Calculated properties

Compound, Case, Theory, Remark, Integrated spin magnetization in the atom's Voronoi volume [electrons]
alpha-Al₂O₃, "complex of a copper interstitial and a calcium-for-aluminum substitution (Cuᵢ–Ca_Al), charge -1, spin 1/2, about C3 symmetry, nucleus: O with 3 Al at 1.79 to 1.88 Å and 1 Cu at 2.10 Å, 2.46 Å from the atom with the most spin, mean of 3 alike", r2SCAN on HSE06 geometries, this charge is never the stable one, 0.101
β-Si₃N₄, "selenium-for-nitrogen substitution (SeN), charge +2, spin 1/2, on the N site with 3 Si at a mean 1.73 Å, about C3h symmetry, nucleus: Se with 3 Si at 2.25 Å, part of the defect and with the most spin", PBEsol on HSE06 geometries, -, 0.449